Relaxed structures from a DFT study of interstitial Cu at the Zn core of the 30° Shockley partial in ZnSe (F-43m)

They can include metastable forms and reference structures, such as a clean host or a free molecule. Learned potentials proposed many of the starting structures, and made any amorphous part.

The defect in the dipole's cell (CuSe288Zn288, charge +1), relaxed in r2SCAN:
577
Lattice="21.4935 -19.6491 0.9503 20.2659 19.6491 -1.1305 0 0 16.0278" pbc="T T T"
Se 11.004 9.321 -0.529
Zn 27.241 10.265 -0.522
Se 27.238 12.691 -0.484
Se 15.695 6.106 -0.376
Zn 24.958 6.98 -0.411
Se 17.993 9.381 -0.376
Se 24.939 9.416 -0.429
Zn 13.383 10.132 -0.427
Zn 20.312 10.209 -0.374
Se 13.379 12.672 -0.419
Se 20.315 12.663 -0.353
Zn 15.815 13.503 -0.366
Zn 22.637 13.501 -0.386
Zn 22.723 3.689 -0.267
Se 22.666 6.134 -0.348
Zn 18.011 6.919 -0.343
Se 22.665 15.948 -0.318
Zn 18.091 16.77 -0.27
Se 25.246 -0.421 -0.069
Zn 20.61 0.407 -0.084
Zn 27.485 0.473 -0.091
Zn 13.695 0.379 -0.032
Se 16.164 -3.693 0.147
Zn 18.448 -2.867 0.084
Zn 25.417 -2.875 0.121
Se 27.851 -6.952 0.248
Se 30.201 -3.608 0.228
Se 13.919 -6.967 0.329
Zn 30.131 -6.085 0.312
Zn 11.546 -2.869 0.287
Zn 9.293 -6.145 0.541
Se 9.272 -3.731 0.614
Zn 32.552 -2.896 0.578
Se 37.231 -3.706 0.66
Zn 4.727 -2.853 0.748
Se 39.688 -0.423 0.805
Se 4.803 -0.404 0.855
Se 32.767 -0.411 0.853
Zn 37.415 0.422 0.856
Zn 9.388 0.265 1.049
Zn 2.541 0.427 0.952
Se 37.58 2.866 1.058
Zn 5.119 3.668 1.196
Zn 33.082 3.802 1.202
Se 33.066 6.213 1.27
Zn 30.739 0.678 1.404
Se 9.816 2.754 1.368
Zn 7.509 6.879 1.414
Se 30.753 3.039 1.453
Zn 28.412 7.038 1.459
Se 28.409 9.457 1.469
Zn 26.089 13.513 1.534
Zn 12.175 3.498 1.601
Se 12.176 6.026 1.558
Se 26.132 6.163 1.589
Zn 14.495 6.865 1.616
Se 14.501 9.352 1.591
Se 21.468 9.395 1.627
Zn 16.829 10.171 1.626
Zn 23.777 10.232 1.582
Se 23.775 12.672 1.609
Se 16.957 2.847 1.726
Se 23.899 2.86 1.745
Zn 19.252 3.665 1.747
Zn 26.159 3.731 1.663
Se 19.189 6.121 1.667
Zn 21.492 6.946 1.654
Se 16.845 12.641 1.654
Zn 19.179 13.478 1.66
Se 19.211 15.933 1.725
Zn 21.545 16.778 1.7
Se 21.787 -0.419 1.935
Se 28.708 -0.402 1.938
Zn 17.148 0.394 1.917
Zn 24.061 0.418 1.918
Se 14.882 -0.429 1.973
Se 24.249 -16.767 2.107
Zn 19.642 -15.943 2.133
Se 19.629 -3.683 2.097
Se 26.635 -3.673 2.145
Zn 14.973 -2.873 2.139
Zn 21.924 -2.869 2.085
Se 19.701 -13.493 2.208
Se 26.656 -13.508 2.226
Zn 22.025 -12.673 2.19
Se 22.04 -10.215 2.211
Zn 17.414 -9.388 2.249
Zn 24.357 -9.41 2.23
Se 17.384 -6.948 2.229
Se 24.351 -6.945 2.191
Zn 19.686 -6.131 2.18
Zn 26.659 -6.143 2.237
Zn 28.947 -2.882 2.19
Zn 15.124 -12.638 2.292
Se 29.006 -10.27 2.318
Se 15.104 -10.21 2.328
Se 31.358 -6.953 2.339
Zn 12.75 -6.135 2.334
Se 12.704 -3.717 2.285
Zn 31.313 -9.497 2.446
Zn 10.46 -9.383 2.481
Se 10.447 -6.964 2.528
Zn 33.716 -6.14 2.565
Se 33.734 -3.681 2.583
Zn 8.135 -2.826 2.629
Se 5.828 -3.709 2.735
Zn 36.097 -2.891 2.678
Se 36.233 -0.431 2.845
Zn 40.86 0.422 2.82
Se 1.376 -0.413 2.946
Zn 6.014 0.362 2.865
Zn 33.992 0.471 2.881
Se 8.224 -0.465 2.982
Zn 36.478 3.721 3.074
Se 6.261 2.838 3.198
Se 34.15 2.892 3.184
Zn 31.911 7.031 3.291
Zn 8.662 3.484 3.387
Se 8.668 6.024 3.411
Se 29.591 6.239 3.449
Zn 29.553 3.835 3.472
Zn 10.978 6.855 3.531
Se 11.01 9.357 3.48
Zn 27.241 10.265 3.486
Se 27.238 12.69 3.523
Se 13.437 2.791 3.64
Se 15.691 6.1 3.631
Zn 24.957 6.98 3.597
Se 17.99 9.38 3.634
Se 24.939 9.416 3.579
Zn 13.332 10.17 3.582
Zn 20.308 10.207 3.633
Se 13.362 12.649 3.588
Zn 22.638 13.501 3.622
Se 27.335 2.893 3.671
Zn 15.73 3.629 3.704
Zn 22.723 3.689 3.741
Se 22.666 6.134 3.66
Zn 18.004 6.918 3.663
Se 20.318 12.661 3.657
Zn 15.695 13.47 3.656
Se 22.666 15.947 3.692
Zn 18.083 16.764 3.738
Se 20.44 2.854 3.764
Se 11.442 -0.511 3.856
Se 18.327 -0.418 3.938
Se 25.248 -0.423 3.938
Zn 20.605 0.407 3.923
Zn 27.486 0.473 3.917
Zn 13.653 0.312 3.982
Se 20.768 -16.775 4.128
Zn 23.106 -15.95 4.113
Se 23.119 -3.683 4.101
Zn 18.442 -2.866 4.091
Zn 25.42 -2.878 4.13
Se 23.17 -13.49 4.19
Zn 18.566 -12.663 4.22
Zn 25.501 -12.69 4.224
Se 18.567 -10.217 4.246
Se 25.525 -10.218 4.237
Zn 20.88 -9.4 4.216
Se 20.861 -6.947 4.186
Se 27.86 -6.948 4.248
Zn 16.211 -6.126 4.233
Zn 23.168 -6.14 4.188
Se 16.156 -3.687 4.151
Se 30.206 -3.623 4.232
Se 16.246 -13.49 4.283
Zn 13.943 -9.388 4.339
Zn 27.848 -9.433 4.312
Se 13.915 -6.96 4.332
Zn 11.563 -2.846 4.325
Zn 30.15 -6.105 4.382
Se 11.627 -10.198 4.467
Zn 9.288 -6.131 4.552
Se 9.272 -3.723 4.612
Zn 32.556 -2.9 4.593
Se 37.233 -3.719 4.671
Zn 4.727 -2.853 4.758
Se 39.687 -0.426 4.81
Se 4.803 -0.404 4.877
Se 32.767 -0.413 4.861
Zn 37.415 0.421 4.864
Zn 2.54 0.426 4.964
Se 37.581 2.865 5.065
Zn 5.109 3.674 5.186
Zn 33.082 3.802 5.21
Se 33.066 6.214 5.277
Zn 30.74 0.678 5.409
Se 9.898 2.763 5.441
Zn 7.506 6.899 5.38
Se 30.753 3.039 5.459
Se 12.185 6.083 5.545
Zn 28.412 7.037 5.466
Se 28.408 9.456 5.476
Zn 26.096 13.519 5.539
Zn 12.204 3.594 5.592
Se 26.132 6.162 5.596
Zn 14.502 6.894 5.622
Se 14.502 9.371 5.586
Se 21.469 9.397 5.635
Zn 16.824 10.187 5.633
Zn 23.778 10.236 5.589
Se 23.781 12.677 5.616
Se 16.952 2.849 5.731
Zn 26.159 3.731 5.67
Se 19.186 6.122 5.674
Zn 21.49 6.948 5.661
Se 16.844 12.651 5.65
Zn 19.171 13.48 5.664
Se 19.21 15.935 5.732
Zn 21.541 16.779 5.707
Zn 10.277 0.269 5.769
Se 23.9 2.859 5.752
Zn 19.248 3.667 5.753
Se 21.787 -0.419 5.941
Se 28.71 -0.406 5.943
Zn 17.148 0.398 5.929
Zn 24.061 0.417 5.923
Se 14.884 -0.432 5.992
Se 24.244 -16.767 6.114
Zn 19.643 -15.943 6.141
Se 19.629 -3.683 6.101
Zn 21.923 -2.869 6.09
Se 19.702 -13.493 6.215
Se 26.653 -13.503 6.227
Zn 22.026 -12.674 6.198
Se 22.041 -10.216 6.219
Zn 24.359 -9.411 6.237
Se 17.384 -6.948 6.232
Se 24.355 -6.946 6.198
Zn 26.667 -6.15 6.246
Zn 19.685 -6.131 6.185
Se 26.64 -3.677 6.151
Zn 14.982 -2.873 6.158
Zn 28.955 -2.888 6.196
Zn 15.123 -12.637 6.298
Se 29.015 -10.259 6.317
Se 15.103 -10.208 6.332
Zn 17.413 -9.388 6.254
Se 31.361 -6.962 6.348
Zn 12.753 -6.149 6.349
Se 12.716 -3.731 6.302
Zn 31.331 -9.459 6.415
Zn 10.46 -9.387 6.487
Se 10.447 -6.968 6.532
Zn 33.694 -6.173 6.532
Se 33.735 -3.698 6.589
Zn 8.165 -2.858 6.647
Se 5.844 -3.698 6.742
Zn 36.093 -2.896 6.678
Zn 40.855 0.421 6.826
Se 8.214 -0.438 6.905
Se 36.233 -0.433 6.852
Zn 5.982 0.439 6.873
Zn 33.993 0.47 6.888
Se 1.369 -0.413 6.954
Zn 36.477 3.722 7.081
Se 6.274 2.883 7.194
Se 34.15 2.891 7.191
Zn 31.911 7.031 7.299
Zn 8.669 3.612 7.37
Se 8.665 6.099 7.401
Zn 29.553 3.834 7.479
Se 29.591 6.239 7.456
Zn 10.998 6.875 7.532
Se 11.009 9.372 7.478
Zn 27.241 10.265 7.492
Se 27.239 12.691 7.53
Se 13.445 2.827 7.639
Se 15.691 6.111 7.638
Zn 24.958 6.98 7.603
Se 17.99 9.384 7.639
Se 24.94 9.416 7.585
Zn 13.331 10.177 7.58
Zn 20.306 10.21 7.64
Se 13.358 12.656 7.583
Zn 22.636 13.502 7.628
Se 27.335 2.893 7.678
Zn 15.748 3.644 7.717
Zn 22.723 3.689 7.747
Se 22.666 6.134 7.666
Zn 18.004 6.924 7.671
Se 20.316 12.663 7.661
Zn 15.692 13.465 7.652
Se 22.666 15.948 7.696
Zn 18.08 16.763 7.744
Se 20.44 2.855 7.769
Se 11.452 -0.466 7.938
Se 18.333 -0.419 7.945
Se 25.247 -0.423 7.944
Zn 20.61 0.408 7.93
Zn 27.486 0.472 7.919
Zn 13.694 0.384 7.982
Se 20.768 -16.776 8.136
Zn 23.106 -15.949 8.123
Se 23.118 -3.682 8.106
Zn 18.448 -2.867 8.098
Zn 25.42 -2.879 8.131
Se 23.172 -13.49 8.198
Zn 18.565 -12.663 8.226
Zn 25.507 -12.693 8.231
Se 25.527 -10.221 8.244
Zn 20.879 -9.4 8.221
Se 20.86 -6.947 8.192
Zn 16.214 -6.132 8.24
Zn 23.166 -6.14 8.19
Se 16.165 -3.694 8.161
Se 30.203 -3.627 8.24
Se 16.245 -13.489 8.289
Se 18.566 -10.216 8.253
Zn 13.943 -9.393 8.348
Zn 27.853 -9.438 8.311
Se 13.919 -6.967 8.343
Se 27.864 -6.95 8.259
Zn 30.178 -6.128 8.324
Zn 11.546 -2.867 8.301
Se 11.627 -10.198 8.475
Zn 9.293 -6.145 8.555
Se 9.273 -3.73 8.628
Zn 32.552 -2.905 8.587
Se 37.232 -3.721 8.675
Zn 4.727 -2.852 8.761
Se 39.687 -0.427 8.819
Se 4.804 -0.403 8.867
Se 32.766 -0.416 8.866
Zn 37.414 0.42 8.869
Zn 2.541 0.428 8.966
Zn 9.389 0.27 9.063
Se 37.58 2.865 9.072
Zn 5.121 3.669 9.206
Zn 33.082 3.802 9.216
Se 33.066 6.213 9.284
Zn 30.741 0.678 9.413
Se 9.817 2.757 9.38
Zn 7.511 6.884 9.409
Se 30.754 3.039 9.466
Se 12.167 6.04 9.549
Zn 28.412 7.037 9.473
Se 28.409 9.457 9.483
Zn 26.089 13.513 9.547
Zn 12.171 3.523 9.603
Se 26.133 6.163 9.603
Zn 14.481 6.876 9.627
Se 14.494 9.36 9.589
Se 21.468 9.395 9.64
Zn 16.818 10.18 9.637
Zn 23.777 10.232 9.595
Se 23.776 12.672 9.622
Se 16.957 2.848 9.739
Zn 26.159 3.731 9.676
Se 19.188 6.121 9.679
Zn 21.491 6.947 9.667
Se 16.841 12.647 9.653
Zn 19.169 13.478 9.668
Se 19.211 15.934 9.738
Zn 21.544 16.778 9.713
Se 23.9 2.859 9.759
Zn 19.252 3.667 9.76
Se 21.788 -0.419 9.949
Se 28.708 -0.4 9.949
Zn 17.148 0.396 9.93
Zn 24.062 0.417 9.929
Se 14.883 -0.429 9.986
Se 24.25 -16.767 10.12
Zn 19.641 -15.943 10.147
Se 19.63 -3.683 10.111
Zn 21.924 -2.87 10.097
Se 19.701 -13.493 10.222
Se 26.657 -13.507 10.239
Zn 22.024 -12.674 10.203
Se 22.04 -10.216 10.225
Zn 24.357 -9.412 10.239
Se 17.385 -6.948 10.242
Se 24.349 -6.947 10.203
Zn 19.686 -6.131 10.193
Zn 26.658 -6.147 10.237
Se 26.636 -3.675 10.157
Zn 14.974 -2.873 10.152
Zn 28.948 -2.879 10.187
Zn 15.124 -12.638 10.306
Se 29.015 -10.267 10.328
Se 15.104 -10.209 10.341
Zn 17.414 -9.388 10.262
Se 31.362 -6.96 10.344
Zn 12.75 -6.135 10.348
Se 12.705 -3.717 10.299
Zn 31.328 -9.458 10.407
Zn 10.461 -9.383 10.494
Se 10.447 -6.963 10.542
Zn 33.695 -6.169 10.522
Se 33.734 -3.695 10.592
Zn 8.135 -2.824 10.642
Se 5.829 -3.708 10.748
Zn 36.093 -2.895 10.677
Zn 40.859 0.42 10.831
Se 36.232 -0.433 10.858
Zn 6.015 0.362 10.877
Zn 33.992 0.47 10.89
Se 8.225 -0.464 10.995
Se 1.376 -0.413 10.96
Zn 36.477 3.721 11.087
Se 6.261 2.839 11.21
Se 34.15 2.891 11.197
Zn 31.911 7.031 11.305
Zn 8.662 3.485 11.396
Se 8.668 6.026 11.417
Zn 29.553 3.834 11.485
Se 29.591 6.239 11.463
Zn 10.978 6.858 11.519
Se 11.008 9.361 11.473
Zn 27.241 10.265 11.5
Se 27.238 12.69 11.536
Se 13.437 2.792 11.642
Se 15.69 6.102 11.639
Zn 24.958 6.979 11.61
Se 17.99 9.38 11.642
Se 24.939 9.416 11.592
Zn 13.331 10.171 11.576
Zn 20.308 10.207 11.645
Se 13.359 12.652 11.58
Zn 15.694 13.471 11.646
Zn 22.639 13.501 11.634
Se 27.335 2.894 11.685
Zn 15.73 3.631 11.716
Se 22.666 6.133 11.673
Zn 18.003 6.917 11.674
Se 20.318 12.661 11.664
Se 22.666 15.947 11.705
Zn 18.084 16.764 11.748
Se 20.44 2.854 11.777
Zn 22.724 3.688 11.754
Se 11.442 -0.511 11.869
Zn 20.606 0.406 11.936
Zn 27.486 0.473 11.927
Se 18.327 -0.418 11.952
Se 25.248 -0.422 11.951
Zn 13.653 0.313 11.992
Se 20.768 -16.776 12.141
Zn 23.105 -15.951 12.126
Se 23.118 -3.683 12.114
Zn 18.443 -2.866 12.104
Zn 25.419 -2.878 12.137
Se 23.17 -13.49 12.204
Zn 18.565 -12.663 12.233
Zn 25.501 -12.691 12.234
Se 25.523 -10.219 12.25
Zn 20.88 -9.401 12.229
Se 20.861 -6.948 12.2
Zn 16.211 -6.126 12.246
Zn 23.167 -6.14 12.199
Zn 30.115 -6.078 12.223
Se 16.156 -3.687 12.164
Se 30.199 -3.606 12.246
Se 16.246 -13.49 12.297
Se 18.567 -10.217 12.26
Zn 27.847 -9.436 12.304
Se 13.915 -6.96 12.346
Se 27.843 -6.948 12.266
Zn 11.563 -2.846 12.339
Zn 13.943 -9.388 12.353
Se 11.627 -10.198 12.481
Zn 9.289 -6.131 12.566
Se 9.272 -3.723 12.625
Zn 32.558 -2.899 12.585
Se 37.232 -3.719 12.678
Zn 4.727 -2.854 12.771
Se 39.687 -0.426 12.824
Se 4.803 -0.405 12.89
Se 32.766 -0.413 12.873
Zn 37.415 0.422 12.873
Zn 2.54 0.425 12.977
Se 37.581 2.865 13.078
Zn 5.107 3.672 13.197
Zn 33.082 3.802 13.222
Se 33.066 6.214 13.291
Zn 30.74 0.678 13.425
Zn 7.503 6.892 13.377
Se 9.897 2.762 13.453
Se 30.753 3.039 13.473
Se 12.195 6.075 13.538
Zn 28.412 7.036 13.48
Se 28.408 9.456 13.49
Zn 12.211 3.576 13.597
Se 26.132 6.162 13.61
Zn 14.516 6.888 13.634
Se 14.504 9.369 13.588
Se 21.469 9.397 13.647
Zn 16.834 10.177 13.645
Zn 23.779 10.235 13.602
Se 16.849 12.645 13.646
Se 23.78 12.677 13.63
Zn 26.096 13.518 13.553
Se 16.952 2.848 13.742
Zn 26.159 3.731 13.683
Se 19.187 6.121 13.685
Zn 21.491 6.947 13.674
Zn 19.183 13.48 13.671
Se 19.209 15.935 13.745
Zn 21.542 16.779 13.72
Zn 10.276 0.266 13.782
Se 23.9 2.859 13.766
Zn 19.248 3.666 13.766
Zn 17.149 0.397 13.942
Zn 24.061 0.418 13.936
Se 14.884 -0.432 14.004
Se 21.787 -0.419 13.955
Se 28.707 -0.401 13.958
Se 24.243 -16.768 14.127
Se 19.629 -3.683 14.115
Zn 21.923 -2.869 14.103
Zn 19.643 -15.943 14.153
Se 19.702 -13.493 14.229
Se 26.652 -13.504 14.24
Zn 22.026 -12.674 14.211
Se 22.041 -10.216 14.233
Zn 24.358 -9.411 14.249
Se 17.384 -6.948 14.247
Se 24.35 -6.946 14.213
Zn 19.686 -6.131 14.199
Se 26.634 -3.673 14.167
Zn 14.983 -2.873 14.171
Zn 28.944 -2.88 14.207
Zn 15.123 -12.637 14.311
Se 28.999 -10.262 14.33
Se 15.103 -10.208 14.347
Zn 17.413 -9.388 14.268
Se 31.331 -6.932 14.34
Zn 26.657 -6.142 14.26
Se 12.716 -3.731 14.316
Zn 31.305 -9.492 14.375
Zn 12.753 -6.15 14.363
Zn 10.46 -9.387 14.501
Se 10.447 -6.968 14.546
Zn 33.718 -6.132 14.493
Se 33.733 -3.681 14.602
Zn 8.165 -2.86 14.66
Zn 36.099 -2.891 14.678
Se 5.843 -3.698 14.756
Zn 40.855 0.423 14.837
Se 8.213 -0.439 14.919
Se 36.234 -0.431 14.865
Zn 5.979 0.433 14.886
Zn 33.993 0.471 14.898
Se 1.369 -0.413 14.967
Zn 36.478 3.722 15.093
Se 6.268 2.878 15.208
Se 34.15 2.892 15.204
Zn 31.911 7.031 15.313
Zn 8.661 3.591 15.384
Se 8.646 6.089 15.417
Zn 29.553 3.834 15.493
Se 29.591 6.239 15.47
Zn 11 6.683 15.55
Se 13.445 2.825 15.653
Se 27.335 2.894 15.693
Zn 15.75 3.637 15.731
Se 20.44 2.855 15.783
Se 11.451 -0.467 15.951
Se 18.333 -0.419 15.959
Se 20.768 -16.775 16.15
Zn 23.106 -15.949 16.137
Se 23.117 -3.682 16.122
Se 23.173 -13.49 16.212
Zn 18.565 -12.662 16.24
Zn 25.506 -12.694 16.246
Zn 20.879 -9.4 16.236
Se 20.859 -6.947 16.207
Zn 23.165 -6.139 16.208
Se 16.246 -13.489 16.303
Se 18.566 -10.216 16.267
Se 25.525 -10.221 16.259
Zn 27.847 -9.439 16.33
Cu 32.571 -7.899 16.262
Zn 16.214 -6.131 16.254
Zn 13.944 -9.393 16.362
Se 11.627 -10.198 16.489
